At the DFT-r2SCAN level, tetragonal Ni5GaP in No. 123 (-1.6% (100) biaxial strain) shows a calculated band gap of 0.00 eV. At the DFT-r2SCAN level, orthorhombic ordered YTa0.5Nb0.5O4 in No. 30 (12 GPa) shows a calculated band gap of 3.63 eV. At the r²SCAN0 level, monoclinic Bi2ScSbTe6 in No. 6 shows a calculated band gap of 1.69 eV. According to DFT-PBEsol, orthorhombic ordered Ge0.375Si0.625 in No. 42 has a calculated band gap of 0.27 eV.